At the r2SCAN level, Hf3Ga3Al2 (Cmcm) shows an EFG tensor eigenvalue Vzz for Al of 1.40 ×10²¹ V/m², an asymmetry parameter of the electric field gradient at Al of 0.49, an Al quadrupolar coupling magnitude of 4.97 MHz and a position of the highest-frequency peak in the aluminum NQR spectrum of 1.43 MHz.

At the r2SCAN level, monoclinic GaIrY2 (P21/m) shows an EFG tensor eigenvalue Vzz for Ga of 8.05 ×10²¹ V/m², an asymmetry parameter of the electric field gradient at Ga of 0.11, a Ga quadrupolar coupling magnitude of 33.3 MHz and a position of the highest-frequency peak in the gallium NQR spectrum of 16.7 MHz.

At the r²SCAN+rVV10 level, hexagonal Ba4ClGe3NaS10 (P63) shows an EFG tensor eigenvalue Vzz for Na of 0.85 ×10²¹ V/m², an asymmetry parameter of the electric field gradient at Na of 0.00, a Na quadrupolar coupling magnitude of 2.13 MHz, a position of the highest-frequency peak in the sodium NQR spectrum of 1.07 MHz, an EFG tensor eigenvalue Vzz for Ge of -7.78 ×10²¹ V/m² and an asymmetry parameter of the electric field gradient at Ge of 0.71.

According to r2SCAN, rhombohedral Ba2EuO6Ta (R-3) has an EFG tensor eigenvalue Vzz for Ba of 3.13 ×10²¹ V/m², an asymmetry parameter of the electric field gradient at Ba of 0.05, a Ba quadrupolar coupling magnitude of 17.9 MHz, a position of the highest-frequency peak in the barium NQR spectrum of 8.94 MHz, an EFG tensor eigenvalue Vzz for Ta of 0.47 ×10²¹ V/m² and an asymmetry parameter of the electric field gradient at Ta of 0.08.

At the r²SCAN+rVV10 level, tetragonal AsBaBiCu (P4/nmm) shows an EFG tensor eigenvalue Vzz for As of 3.24 ×10²¹ V/m², an asymmetry parameter of the electric field gradient at As of 0.00, an As quadrupolar coupling magnitude of 24.4 MHz and a position of the highest-frequency peak in the arsenic NQR spectrum of 12.2 MHz.

At the r2SCAN level, Ba2SrAu6 (P6/mmm) shows an EFG tensor eigenvalue Vzz for Ba of 0.35 ×10²¹ V/m², an asymmetry parameter of the electric field gradient at Ba of 0.00, a Ba quadrupolar coupling magnitude of 1.97 MHz, a position of the highest-frequency peak in the barium NQR spectrum of 0.985 MHz, an EFG tensor eigenvalue Vzz for Sr of -0.78 ×10²¹ V/m² and an asymmetry parameter of the electric field gradient at Sr of 0.00.

According to r2SCAN, monoclinic CrFe2Se4 (Cm) has an EFG tensor eigenvalue Vzz for Cr of 0.94 ×10²¹ V/m², an asymmetry parameter of the electric field gradient at Cr of 0.98, a Cr quadrupolar coupling magnitude of 3.42 MHz and a position of the highest-frequency peak in the chromium NQR spectrum of 1.96 MHz.

According to r2SCAN, orthorhombic Ni2RhZn3 (Cmmm) has an EFG tensor eigenvalue Vzz for Rh of 0.64 ×10²¹ V/m² and an asymmetry parameter of the electric field gradient at Rh of 0.75.

According to r²SCAN+rVV10, tetragonal BiCe2N (P4/nmm) has an EFG tensor eigenvalue Vzz for Bi of 5.82 ×10²¹ V/m², an asymmetry parameter of the electric field gradient at Bi of 0.18, a Bi quadrupolar coupling magnitude of 59.4 MHz, a position of the highest-frequency peak in the bismuth NQR spectrum of 9.87 MHz, an EFG tensor eigenvalue Vzz for N of -0.95 ×10²¹ V/m² and an asymmetry parameter of the electric field gradient at N of 0.20.

According to r2SCAN, tetragonal BaPdSi2Zn (I-4m2) has an EFG tensor eigenvalue Vzz for Ba of 2.20 ×10²¹ V/m², an asymmetry parameter of the electric field gradient at Ba of 0.00, a Ba quadrupolar coupling magnitude of 12.6 MHz, a position of the highest-frequency peak in the barium NQR spectrum of 6.29 MHz, an EFG tensor eigenvalue Vzz for Pd of 0.39 ×10²¹ V/m² and an asymmetry parameter of the electric field gradient at Pd of 0.00.

According to r2SCAN, triclinic Ag2BaS3SeV (P1) has an EFG tensor eigenvalue Vzz for Ba of -3.91 ×10²¹ V/m², an asymmetry parameter of the electric field gradient at Ba of 0.82, a Ba quadrupolar coupling magnitude of 22.3 MHz, a position of the highest-frequency peak in the barium NQR spectrum of 12.3 MHz, an EFG tensor eigenvalue Vzz for V of -4.39 ×10²¹ V/m² and an asymmetry parameter of the electric field gradient at V of 0.08.

According to r²SCAN+rVV10, Sn3TeSe6 (P21/m) has an EFG tensor eigenvalue Vzz for Te of -8.28 ×10²¹ V/m² and an asymmetry parameter of the electric field gradient at Te of 0.41.

At the r2SCAN level, monoclinic Co2Ga2La2N (C2/m) shows an EFG tensor eigenvalue Vzz for N of 0.84 ×10²¹ V/m², an asymmetry parameter of the electric field gradient at N of 0.91, a N quadrupolar coupling magnitude of 0.414 MHz and a position of the highest-frequency peak in the nitrogen NQR spectrum of 0.405 MHz.

According to r2SCAN, monoclinic Ag3La4Ru2 (C2/c) has an EFG tensor eigenvalue Vzz for Ru of -10.6 ×10²¹ V/m², an asymmetry parameter of the electric field gradient at Ru of 0.52, a Ru quadrupolar coupling magnitude of 118 MHz and a position of the highest-frequency peak in the ruthenium NQR spectrum of 33.7 MHz.

At the r²SCAN+rVV10 level, BaCaPBr (R3m) shows an EFG tensor eigenvalue Vzz for Ba of 0.55 ×10²¹ V/m², an asymmetry parameter of the electric field gradient at Ba of 0.00, a Ba quadrupolar coupling magnitude of 3.12 MHz, a position of the highest-frequency peak in the barium NQR spectrum of 1.56 MHz, an EFG tensor eigenvalue Vzz for Ca of 2.33 ×10²¹ V/m² and an asymmetry parameter of the electric field gradient at Ca of 0.00.

At the r2SCAN level, monoclinic Ba2Rh2Zn3 (C2/m) shows an EFG tensor eigenvalue Vzz for Ba of -16.7 ×10²¹ V/m², an asymmetry parameter of the electric field gradient at Ba of 0.77, a Ba quadrupolar coupling magnitude of 95.0 MHz, a position of the highest-frequency peak in the barium NQR spectrum of 52.0 MHz, an EFG tensor eigenvalue Vzz for Rh of 9.63 ×10²¹ V/m² and an asymmetry parameter of the electric field gradient at Rh of 0.46.